Computed values

hydroxylated m-HfO₂(1̄11) with terminal and bridging OH coverages of 2.3 and 2.3 nm⁻², I atom (in HfI3; bonded to Hf, and to Hf of the surface; accepting 2 H bonds from O; one of 2 alike) of the adsorbed product of the step O-H* + HfI4 → O-HfI3* + HI, coverage 0.76 × 10¹⁴ cm⁻² by r²SCAN+rVV10 (remark: the product may have lower forms) -> bond length d(I-Hf) 2.97 Å, adsorbate–surface I–Hf bond length 3.29 Å, length of the shortest hydrogen bond accepted from O (H to acceptor) 2.71 Å, height h above the top non-H atom of the adsorbate-free slab 1.4 Å